Simulation summary

With LDA, we obtain for Ru1 Sc1 Zn5 (space group #123) a calculated band gap of 0.00 eV.